Simulation summary

When lutetium at the yttrium position (LuY) in CuY3Mg3Si2 in P-62m, No. 189 (1 of 9 replaced) is calculated with r2SCAN meta-GGA, the energy of substitution is 0.20 eV. We ran HSE06 hybrid DFT on AuAg4In in Cmmm and found that its calculated bandgap energy is 0.00 eV. When Mg substituting for Ca in Ca2PtAl3 in R-3m (25% Mg) is calculated with DFT-LDA, the DOS within ~0.4 eV of EF is 0.438 states/eV per atom. We ran DFT-LDA on Sn3Pt2 in R-3c, No. 167 and found that its calculated bandgap energy is 0.00 eV. When Na4Se3S in P3m1, No. 156 is calculated with GGA-PBEsol, the B0 is 26 GPa. We ran OFR2 on RhCoMg2Si in Pmc21, No. 26 (remark: doubtful: it includes the strain energy of another functional's geometry) and found that its energy relative to the composition-weighted average of Mg2Co2Si and Mg2Rh2Si in their P4/mbm forms is 0.151 meV atom⁻¹. We ran DFT-LDA on platinum at the cobalt position (PtCo) (12-fold site) in Co21B6Sn2 in Fm-3m, No. 225 (1 of 21 replaced) and found that its DOS within ~0.4 eV of EF is 1.256 states/eV per atom, its spin polarization P close to the Fermi level is -18.93 %, its net magnetic moment of the simulation cell (spin only) is 10.4 Bohr magnetons and its max. atomic spin moment ms is 0.863 Bohr magnetons. When a neutral K-on-Rb antisite (site 1 of 3) in Rb3KAg2P2 in Pm (32-atom cell, from the pure elements) is calculated with HSE06 hybrid DFT (remark: doubtful: it includes the strain energy of another functional's geometry), the formation energy is -0.08 eV. We ran r2SCAN meta-GGA on Pb3SnFe2 in Fmm2, No. 42 and found that its DOS within ~0.4 eV of EF is 0.574 states/eV per atom, its spin polarization P close to the Fermi level is -35.52 % and its max. atomic spin moment ms is 2.955 Bohr magnetons. We ran HSE06 hybrid DFT on sodium at the potassium position (NaK) in CuKC2 in P42/mmc, No. 131 (1 of 8 replaced) and found that its calculated largest Eg near the Fermi energy is 3.107 eV and its calculated HOMO-LUMO gap is 3.107 eV. We ran DFT-LDA on Zn2Ni2Ge(10-10) in P-3m1, No. 164 (13.6 Å thick film) and found that its DOS within ~0.2 eV of EF is 0.459 states/eV per atom. We ran r2SCAN meta-GGA on chlorine at the nitrogen position (ClN) (site 1 of 2) in AuTi4N3 in P63/mmc, No. 194 (x_Cl = 16.7%) and found that its DOS within ~0.4 eV of EF is 0.557 states/eV per atom. We ran PET-OMat-S (machine-learned potential) on a neutral phosphorus self-interstitial (P_i) in Al2In4NP5 in Pm, No. 6 (24-atom supercell, elemental reference states) and found that its formation energy is 1.81 eV. When the (100) surface of LaRuGe3 in I4mm (8.8 Å film) is calculated with HSE06 hybrid DFT, the WF is 4.07 eV. We ran r2SCAN meta-GGA on Al3Co2Fe(110) in P4/mmm, No. 123 (8.0 Å thick film) and found that its net magnetic moment μ is 0.56 μB/atom. When Cu substituting for Ni (site 2 of 3) in MgHf2Ni9 in C2/m (1 in 27) is calculated with r2SCAN meta-GGA (remark: doubtful), the net magnetic moment of the simulation cell (spin only) is 3.651 Bohr magnetons.